Computed values

TiZnCu2S2Se2 (space group Ama2) / PET-OMat-S (machine-learned potential) / shear sound speed (polycrystalline) 1.934 km/s / ΘD (elastic) 236.0 K
Ag2SiSe3 (space group Cmc21) / PBEsol / shear sound speed (polycrystalline) 1.627 km/s / ΘD (elastic) 189.5 K